DFT results

* KNaTaNbO6 (R3m): optB86b-vdW electron effective mass 0.53 m0
* Mg3CdHg5Zn3S12 (P31m): DFT-LDA electron effective mass 0.11 m0
* Hf4ZrSe10 (C2/m), 2D sheet, 1-layer: DFT-LDA (remark: doubtful) electron effective mass 0.36 m0
* CsK3Br4 (Im-3m): r2SCAN meta-GGA electron effective mass 0.37 m0
* SnGe3Si8 (C2): GLLB-SC electron effective mass 0.28 m0
* Zn2SnGeN4 (Pc): DFT (PBE) electron effective mass 0.11 m0
* NaLaHf2O6 (I-42m): r2SCAN meta-GGA (remark: doubtful) electron effective mass 1.25 m0
* magnesium metagermanate (C2/m): DFT (PBEsol) electron effective mass 0.34 m0
* SnGeSi2O8 (Pm): DFT (PBE) electron effective mass 0.34 m0
* Lu2AlGaO6 (R3): r2SCAN meta-GGA electron effective mass 0.40 m0
* K4Ta3NbS12 (R3m): DFT (PBEsol) (remark: doubtful: the gap is so narrow that the bands may be inverted) electron effective mass 0.39 m0
* SnGeSSe (P21/m): rev-vdW-DF2 electron effective mass 0.22 m0